Computed values

DFT (PBE) predicts that CsCuBeCl4 in I-4 has a formation energy of -1.4 eV/atom.